First-principles data

- Hf$_3$Pb$_2$CaO$_9$ (space group Cmmm, orthorhombic): BEEF-vdW V/N 14.2 Å³ per atom